Pb6Se5 [C2/m], p-type carriers / HSE06 + SOC / highest power factor over relaxation time (300 K): 5.8 ×10¹⁰ W/(m K² s) / highest power factor over relaxation time (600 K): 13 ×10¹⁰ W/(m K² s) / highest power factor over relaxation time (900 K): 12 ×10¹⁰ W/(m K² s)
chalcopyrite CuGaTe2 [I-42d] / r2SCAN+rVV10 / mean phonon frequency (Cu): 131 cm-1 / mean phonon frequency (Ga): 163 cm-1 / mean phonon frequency (Te): 121 cm-1
ordered Cd0.25Zn0.75Te [P-43m] / DFT (r2SCAN) / powder d: 48.2 pm/V / largest d with pump and harmonic polarised alike: 65.8 pm/V / refractive index: 2.789 / Miller ratio: 0.155 pm/V
Sr2Zr3O8 [C2/m] / hybrid DFT (HSE06) / electronic permittivity: 3.44 / refractive index: 1.86 / birefringence: 0.171 / reflectance below the gap: 0.090 / electronic polarisability: 21.5 Å³ per formula unit
norbergite-type Fe3BO6 / r2SCAN+U (remark: without LO-TO splitting) / top optical phonon: 1009 cm-1
Ca3GaN3 [P63/m], holes / r2SCAN + SOC (remark: The undoped crystal's own electrons and holes change the coefficient by 10 μV/K or more up to 10¹⁸ per cm³ at 900 K, and the second set's often at heavier doping and lower temperature too. Those values hang on the gap, and on giving electrons and holes the same relaxation time. r2SCAN usually makes a gap too narrow. HSE06 gives these bands a gap of 1.86 eV) / highest power factor over relaxation time (300 K): 17 ×10¹⁰ W/(m K² s) / highest power factor over relaxation time (600 K): 30 ×10¹⁰ W/(m K² s) / highest power factor over relaxation time (900 K): 38 ×10¹⁰ W/(m K² s)
ordered Sn0.25Ge0.75O2 [Immm] / DFT (r2SCAN) / compliances at 0 K (S11): 2.47 1/TPa / compliances at 0 K (S22): 2.56 1/TPa / compliances at 0 K (S33): 2.45 1/TPa / compliances at 0 K (S12): -1.01 1/TPa / compliances at 0 K (S13): -0.77 1/TPa / compliances at 0 K (S23): 0.32 1/TPa
BaAuZn2Ge [I4mm] / PBEsol + SOC / root mean square Fermi speed: 0.73 ×10⁶ m/s / coupling weighted logarithmic mean phonon energy: 9.6 meV / coupling weighted root mean square phonon energy: 12 meV / lambda times mean square phonon energy: 64 meV² / phonon energy below which half of lambda lies: 9.7 meV / highest phonon energy: 24 meV
MoO3 [Pc] / hybrid DFT (HSE06) / electronic permittivity: 5.02 / refractive index: 2.24 / birefringence: 0.242 / reflectance below the gap: 0.147 / electronic polarisability: 7.08 Å³ per formula unit; vs observed: MoO3 (Pnma): electronic permittivity 5.31, refractive index 2.3
SrHfSiO5 [C2/c] / DFT (r2SCAN) (remark: has imaginary modes) / most imaginary phonon frequency: -21 cm-1 / highest phonon frequency: 992 cm-1 / highest longitudinal phonon frequency at gamma: 981 cm-1
CuScSb2S5 [Cmc21], electrons / HSE06 + SOC / Seebeck coefficient at 900 K (doping 1e+18 per cm³): -556 μV/K / Seebeck coefficient at 900 K (doping 1e+19 per cm³): -361 μV/K / Seebeck coefficient at 900 K (doping 1e+20 per cm³): -189 μV/K / Seebeck coefficient at 900 K (doping 1e+21 per cm³): -84 μV/K
orthorhombic MgGeN2 / DFT (r2SCAN) / elastic constant (C11): 285 GPa / elastic constant (C12): 128 GPa / elastic constant (C13): 78.0 GPa / elastic constant (C22): 277 GPa / elastic constant (C23): 101 GPa / elastic constant (C33): 290 GPa